Simulation summary

At the GGA-PBEsol level, monoclinic Ge4SSeTe2(010) in Cm, No. 8 (8.0 Å slab) shows a γ_surf of 0.29 J m-2.